First-principles data

We ran r²SCAN on HSE06 geometries on Ni at an interstitial site in sapphire (Al₂O₃) (charge +3, spin 1/2, about Ci symmetry, nucleus: O with 4 Al at 1.89 to 2.09 Å and 1 Ni at 1.98 Å, 1.98 Å from the atom with the most spin, mean of 2 alike) (remark: in a test radical the isotropic part was over 25% off the all-electron value) and found that its a_iso(¹⁷O) is -54.5 MHz and its A_dip(¹⁷O) (A∥ = A_iso + 2A_dip) is -21.4 MHz.
We ran PBEsol on HSE06 geometries on La substituting for Hf complexed with La substituting for Hf in baddeleyite-type HfO₂ (charge -1, spin 1/2, about C1 symmetry, nucleus: O with 3 Hf at 2.06 to 2.13 Å, 2.51 Å from the atom with the most spin) (remark: this charge is never the stable one) and found that its a_iso(¹⁷O) is -12.5 MHz, its A_dip(¹⁷O) (A∥ = A_iso + 2A_dip) is -17.1 MHz and its site spin magnetisation (Voronoi-cell integration) is 0.109 electrons.